{"formula": "scandium trialuminide", "sg": "Pm-3m, #221", "case": "L12 structure, uniaxial-strain loading normal to (111) (transverse strains zero)", "xc": "DFT-r2SCAN", "lowest phonon frequency (over a small supercell's wavevectors without the translations, negative if imaginary, at 15% tensile strain) [THz]": 1.51}
{"formula": "the reaction AlH(CH3)2* → Al(CH3)2* + H* on Al/Ni-terminated NiAl(110) precovered with 7.5 CH3 per nm²", "case": "0.94 nm² cell", "xc": "harmonic transition-state theory on optB88-vdW//rev-vdW-DF2", "remark": "the same calculation in rev-vdW-DF2 missed its lab check on clean surfaces' barriers; the layer rearranges into a higher form than its reference, and a lower one may exist; an adsorbed state may be short-lived; the layer rearranges into a lower form than its reference; the layer has a lower arrangement that the search missed; counts from the reactant's rearranged layer; the top may be too high, as its layer is in a higher form than the reactant's", "log10 of the backward rate constant in s⁻¹ (300 °C, per site at unit coverages)": 8.2}
{"formula": "decomposition of CO2* to CO* + O* on Al/Co-terminated CoAl(110) preloaded with 6.6 CO/nm²", "case": "simulation cell of 0.91 nm² in the surface plane", "xc": "harmonic transition-state theory on rev-vdW-DF2", "remark": "this method missed its lab check on clean surfaces' barriers; the layer rearranges into a higher form than its reference, and a lower one may exist", "log10 of the forward rate constant in s⁻¹ (200 °C)": 9.9, "log10 of the forward rate constant in s⁻¹ (300 °C)": 10.5, "log10 of the forward rate constant in s⁻¹ (400 °C)": 10.9, "log10 of the backward rate constant in s⁻¹ (300 °C, per site at unit coverages)": -1.4}
{"formula": "HCl-induced Sc–O bond scission in Sc(OH)2(H2O)-OSi(OH)3 (a cluster representing scandium silicate) in water", "case": "1 M pre-complexed etchant, +3 explicit H2O, new metal-ligand bond forms first", "xc": "r2SCAN-D4/SMD//B3LYP-D4", "remark": "this method missed its lab check; the metal has fewer neighbors than in many solids, so may react far more easily than its film; the metal may hold too few waters; ωB97M-V's barriers on metals are below measured ones; forms with a further bridge, which can be much lower, were left out", "Gibbs energy barrier at 25 °C (largest rise from the reactants or any minimum reached first) [kJ/mol]": 50.9, "log10 of the Eyring rate per bond in s⁻¹ (25 °C, 1 mol/L of preassociated etchant)": 3.9}
{"formula": "O vacancy plus 2 H near the a-HfO2/a-SiO2 heterointerface, model 2", "case": "0.3 angstroms inside the HfO2 (amorphous) from interface 1", "xc": "HISS", "remark": "one site in one model; a metastable level in HSE06; the passivant doesn't stay bonded at the defect; includes a wider rearrangement of the stack; an unsure charge correction; the same calculation in HSE06 missed its lab check", "transition level above valence band of amorphous HfO2 (+4/+3) [eV]": 4.96}
{"formula": "Si(111), with one OH on each top Si atom, after replacing 2.6 OH per nm² by F", "case": "removal of one surface atom as SiF(g), 1.15 nm² cell", "xc": "rev-vdW-DF2//r2SCAN+rVV10", "remark": "not checked against measurements; an upper bound", "removal energy (at the easiest site found, with any ligands taken from the surface) [eV]": 5.51}
{"formula": "the reaction Cu(hfac)(cod)* → Cu(CF3C(O)CC(CF3)O)(cod)* + H* on Al/Cu-terminated θ-CuAl2(101)", "case": "cod: 1,5-cyclooctadiene, hfac: hexafluoroacetylacetonate", "xc": "rev-vdW-DF2", "remark": "the surface itself rearranges; the barrier may be too low, as DFT didn't follow the whole path; a much lower path may exist; it probably has a faster way to split", "C-H distance in the transition state (breaking bond) [Å]": 1.57, "magnitude of the transition state's imaginary frequency (rigid slab) [cm-1]": 957, "net Bader charge on the adsorbate in the transition state [e]": -1.91, "zero-point correction to the forward barrier [eV]": -0.20}
{"formula": "gas-phase DEA channel Y(OAc)3 + e⁻ → Y(OAc)2⁻ + OAc", "xc": "B2GP-PLYP-D3(BJ)//ωB97X-D3(BJ)", "remark": "not checked against measurements", "thermochemical threshold energy at 0 K [eV]": 5.73}
{"formula": "α-quartz SiO2(0001) with 9.7 × 10¹⁴ F atoms/cm²", "case": "etch step (*O)SiF3 + H2O(g) → *OH + SiF3(OH)(g) (H2O breaking the last Si-O back bond; once the site has reacted with 1 HF), periodic slab with a lateral area of 1.44 nm²", "xc": "r2SCAN+rVV10", "remark": "one edge is a state of the slab's back", "highest occupied level of the slab (before the step, relative to vacuum) [eV]": -9.24, "lowest unoccupied level of the slab (before the step, relative to vacuum) [eV]": -2.67, "highest occupied level of the slab (after the step, with any gaseous product gone, relative to vacuum) [eV]": -8.91}
{"formula": "Cu(111) (clean surface)", "case": "C atom (in CH3Cd; bonded to 3 H and Cd) of reacted CdMe2 (split into CH3Cd (on Cu) and CH3 (on Cu)), coverage 1.14 × 10¹⁴ cm⁻²", "xc": "r2SCAN on r2SCAN+rVV10 geometries", "remark": "other products may be lower", "Bader charge of C (ground state) [e]": -0.35}
{"formula": "HfO2:Ce (Pca2₁, Ce on 6.25% of cation sites)", "case": "on a (001) polar-phase template at +1% epitaxial strain, in its own energetically favored orientation, one Hf30Ce2O64 quasirandom configuration", "xc": "r2SCAN+rVV10", "effective coordination number of Ce": 6.7, "mean bond length of Ce [Å]": 2.266, "effective coordination number of Hf": 6.7, "mean bond length of Hf [Å]": 2.138, "effective coordination number of O": 3.4, "mean bond length of O [Å]": 2.142}
{"formula": "SiH3CH3* → SiH2CH3* + H* on Mo3Si(110), Si-terminated, 7.4 CH3 nm⁻² precoverage", "case": "simulation cell of 1.35 nm² in the surface plane", "xc": "rev-vdW-DF2", "remark": "not checked against measurements; the layer rearranges into a higher form than its reference, and a lower one may exist; the layer rearranges into a lower form than its reference; the layer has a lower arrangement that the search missed", "reaction energy (each species adsorbed separately) [eV]": -0.40}
{"formula": "β-gallium oxide", "sg": "C2/m, #12", "case": "Be-on-Ga substitution (BeGa), Ga tetrahedral site, q = +1, defect density 1e20 cm⁻³, without phonon–carrier scattering", "xc": "HSE06 (partly with r2SCAN force constants) + T-matrix and Boltzmann transport", "remark": "the same calculation in r2SCAN missed its lab check on dopants that give free carriers", "mean phonon-defect scattering rate from the mass change alone (1.5 THz) [ns⁻¹]": 0.27, "mean phonon-defect scattering rate from the mass change alone (2 THz) [ns⁻¹]": 0.95, "mean phonon-defect scattering rate from the mass change alone (3 THz) [ns⁻¹]": 3.7, "mean phonon-defect scattering rate from the mass change alone (4 THz) [ns⁻¹]": 15, "mean phonon-defect scattering rate from the mass change alone (6 THz) [ns⁻¹]": 50}
{"formula": "polar o-phase of Hf0.5Zr0.5O2 (Pca2₁)", "case": "film orientation (101), biaxial strain +3%, one Hf16Zr16O64 SQS, switching path: uniform, via Pbcm, oxygen through the cation planes", "xc": "HSE06 on r2SCAN+rVV10 geometries", "remark": "not checked against measurements", "switching barrier [meV per formula unit]": 226.1}
{"formula": "oxygen vacancy (V_O) close to the interface between amorphous SiO2 and amorphous InGaZnO4 (model 2)", "case": "0.5 Å into the amorphous InGaZnO4 from interface 2, total charge 0, reaction: the O vacancy + H2 → 2 H on its cations", "xc": "r2SCAN + transition-state theory with a kT/h prefactor", "remark": "one path at one site in one model; not checked against measurements", "log10 of the zero-point-corrected forward rate per second (at 125 °C)": -1.2, "log10 of the zero-point-corrected forward rate per second (at 400 °C)": 4.8, "log10 of the zero-point-corrected reverse rate per second (at 125 °C)": -13.6, "log10 of the zero-point-corrected reverse rate per second (at 400 °C)": -2.5}
{"formula": "symmetrically dimerized bare diamond(100)(2×1) surface", "case": "C atom (in C5H7O2; bonded to 2 O and 2 C) of reacted acetylacetone (enol) (split into C5H7O2 (on C) and H (on C)), coverage 0.99 × 10¹⁴ cm⁻²", "xc": "PBEsol ΔSCF on r2SCAN+rVV10 geometries", "remark": "other products may be lower", "core-level C 1s binding energy (from the vacuum level of the adsorbate-free surface, calibrated to one measured line) [eV]": 293.17, "core-level C 1s binding-energy shift (relative to the substrate's own line) [eV]": 2.11}
{"formula": "initially bare InP(110), after adsorbing 5.4 Br per nm²", "case": "removal of one surface atom as InBr(g), 1.47 nm² cell", "xc": "rev-vdW-DF2//r2SCAN+rVV10", "remark": "not checked against measurements; a rebuilt layer, which a real surface needn't reach; an upper bound", "removal energy (at the easiest site found, with any ligands taken from the surface) [eV]": 2.15}
{"formula": "dissociation of adsorbed CH2C(C)CH2 into adsorbed CH2CC and CH2 on the Al-terminated Ni2Al3(10-11) surface", "xc": "harmonic transition-state theory on r2SCAN+rVV10//rev-vdW-DF2", "remark": "the same calculation in rev-vdW-DF2 missed its lab check on barriers", "log10 of the forward rate constant in s⁻¹ (200 °C)": -2.9, "log10 of the forward rate constant in s⁻¹ (300 °C)": 0.1, "log10 of the forward rate constant in s⁻¹ (400 °C)": 2.2, "log10 of the backward rate constant in s⁻¹ (300 °C, per site at unit coverages)": 2.3}
{"formula": "hydroxylated (001) face of monoclinic-phase HfO2 bearing 7.6 bridging OH groups per square nanometer", "case": "N atom (bonded to H and 2 C, and to Hf of the surface) of intact adsorbed HNMe2, coverage 0.95 × 10¹⁴ cm⁻²", "xc": "HSE06 ΔSCF on r2SCAN+rVV10 geometries", "remark": "not checked against measurements", "core-level N 1s binding-energy shift (relative to N bonded to H and 2 C in gaseous HNMe2) [eV]": 0.12}
{"formula": "a Ge dangling bond (backed by three O) with added F near the interface of GeO2 on Ge(110)", "case": "2.0 Å into the amorphous GeO2 from interface 2", "xc": "DFT-HSE06", "remark": "one site in one model; the site was built around H, so may be tight; a lower structure may be missing; not checked against measurements", "binding energy (positive if bound) relative to interstitial F 4.9 Å into the amorphous GeO2 (Fermi level at the VBM of Ge) [eV]": 2.72, "binding energy (positive if bound) relative to interstitial F 4.9 Å into the amorphous GeO2 (Fermi level at mid-gap of Ge) [eV]": 2.39, "binding energy (positive if bound) relative to interstitial F 4.9 Å into the amorphous GeO2 (Fermi level at the CBM of Ge) [eV]": 1.97}
{"formula": "reaction NiCp2(g) + 5 AlH3(N(CH3)3)(g) → NiAl3(s) + 2 AlCp(g) + 5 N(CH3)3(g) + 15/2 H2(g)", "xc": "ωB97M(2) with measured sublimation enthalpies and rev-vdW-DF2's formation energy of the solid", "remark": "the same calculation in ωB97M-V missed its lab check", "reaction enthalpy at 298 K [eV]": 0.53}
{"formula": "organosilicate glass (SiCOH) with CH3/Si = 1 (Si22C22O33H66 model)", "case": "reaction Si-CH3 + HBr → Si-Br + CH4 of one molecule with one Si-CH3 bond, minimum encountered when sampling such bonds", "xc": "PBE0-D3(BJ) on r2SCAN+rVV10 geometries", "remark": "the same calculation in r2SCAN+rVV10 missed its lab check on reaction energies; the glass is a bond-switching model", "reaction energy (from the free gas and the empty glass, with the by-product removed to the gas, negative if favourable) [eV]": -1.19}
{"formula": "Al2O3 on As-terminated GaAs(001)", "case": "As atom (bonded to 1 As at 2.51 Å and 2 Ga at 2.52 to 2.56 Å; 0.0 Å from the defect's centre; 0.8 Å into the GaAs from the interface) at an As dangling bond (backed by two Ga) (charge +1; 0.8 Å into the GaAs from the interface) in a stack", "xc": "PBEsol ΔSCF on HSE06 geometries", "remark": "atoms' shifts narrowly missed their lab check; one small model of the interface", "core-level As 3d binding-energy shift (relative to the same atom without the defect) [eV]": 0.24, "initial-state part of the As 3d shift (relative to the same atom without the defect) [eV]": 0.51, "final-state (screening) part of the As 3d shift (relative to the same atom without the defect) [eV]": -0.27}
{"formula": "clean AlN(10-10) surface", "case": "etch step *Al + *NH2 + HF(g) → *Al-F + NH3(g) (HF turning NH2 into NH3; once the site has reacted with 2 HF), periodic slab with a lateral area of 0.93 nm²", "xc": "r2SCAN+rVV10", "length of the new Al-F bond in the product [Å]": 1.80}